an M-phase (P21/c) Hf0.5Zr0.5O2 (-111) film with 6 layers of metal ions and vacuum on both sides (Hf/Zr alternating plane by plane, clean surfaces, 2 substitutional Ga at Hf sites with 1 O vacancy in a 44 Å² lateral cell, dopants in the surface cation layer) was studied in PBEsol on r2SCAN+rVV10 geometries (remark: the same calculation in r2SCAN+rVV10 missed its lab check), where its Ga segregation energy relative to the film centre, negative when favourable equals -0.757 eV per Ga.